First-principles data

[HSE06] ClI2Li3 [Imm2, orthorhombic], neutral Cl vacancy defect (Vac_Cl), 30-atom cell: calculated maximum bandgap in the neighbourhood of the Fermi energy = 2.862 eV, calculated gap between the highest occupied and lowest unoccupied levels = 1.237 eV, cell spin magnetic moment = 1 μ_B, maximum local spin moment = 0.070 μ_B
[HSE06] scheelite-type yttrium orthovanadate, neutral Y-on-vanadium antisite (Y_V), 24-atom cell (remark: doubtful): calculated maximum bandgap in the neighbourhood of the Fermi energy = 1.718 eV [lab value: undoped YVO4 (I41/amd): band gap 3.7 eV (phosphor host, Eu activated)]
[r2SCAN] Pb6SSe2Te3 [P1], Sb substituting for Te (site 2 of 3), 1 in 6: calculated maximum bandgap in the neighbourhood of the Fermi energy = 0.463 eV, calculated gap between the highest occupied and lowest unoccupied levels = 0.000 eV
[DD-PBE0] CuHfInSe3 [Cmcm, orthorhombic], neutral Cu-on-Hf antisite (Cu_Hf), 36-atom cell: calculated maximum bandgap in the neighbourhood of the Fermi energy = 0.607 eV, calculated gap between the highest occupied and lowest unoccupied levels = 0.000 eV